DFT results

beta-cristobalite SiO2 (I-42d) / PBEsol (remark: doubtful: two programs disagree under PBEsol) / directionally averaged hole effective mass (harmonic mean): 3.835 m_e